FeCo2NiN (P4/mmm), on the lattice of FeCo2PdN
functional: r2SCAN
remark: without LO-TO splitting
highest-frequency Γ mode without LO–TO splitting: 652 cm-1

KMg4SbBi2 (P4/mmm)
functional: HISS
calculated smallest direct gap: 1.428 eV